DFT results

P-doped 2H-MoSe₂ (P63/mmc) with 2.08% of Se sites substituted (6.7×10²⁰ cm⁻³), layered bulk, periodic dopants (q = 0), undoped r2SCAN+rVV10 cell, w/o SOC by r²SCAN on r²SCAN+rVV10 geometries (remark: the same calculation in HSE06 missed its lab check) → optical effective mass (undoped host with as many holes in rigid bands) 1.00 m_e, unscreened plasma energy (undoped host with as many holes in rigid bands) 0.963 eV
Ga-doped SiGe (F-43m, 7.3×10²⁰ cm⁻³, 3.12% of Si sites substituted), ordered alloy, periodically repeated neutral dopants, lattice constants fixed at the undoped r2SCAN values, no SOC by DFT (r2SCAN) (remark: the same calculation in HSE06 missed its lab check) → optical effective mass (undoped host with as many holes in rigid bands) 0.317 m_e, unscreened plasma energy (undoped host with as many holes in rigid bands) 1.78 eV
zinc-blende SiC (3C, F-43m) with 3.12% Sb substitution on the C sublattice (1.5×10²¹ dopants/cm³), neutral dopants in a periodic supercell, undoped r2SCAN lattice parameters, without SOC by LAK on r²SCAN geometries (remark: the same calculation in HSE06 missed its lab check) → optical effective mass (undoped host with as many electrons in rigid bands) 0.379 m_e, unscreened plasma energy (undoped host with as many electrons in rigid bands) 2.34 eV
As-doped 2H-WSe₂ (P63/mmc) with 1.56% of Se sites substituted (5.0×10²⁰ cm⁻³), layered bulk, periodic dopants (q = 0), undoped r2SCAN+rVV10 cell, w/o SOC by TASK on r²SCAN+rVV10 geometries (remark: the same calculation in HSE06 missed its lab check) → optical effective mass (undoped host with as many holes in rigid bands) 0.836 m_e, unscreened plasma energy (undoped host with as many holes in rigid bands) 0.912 eV